First-principles data

Task: estimate the DFT-r2SCAN result for Cu2CoSiO5 in C2/m (remark: doubtful).
Answer: calculated VBM–CBM gap 0.26 eV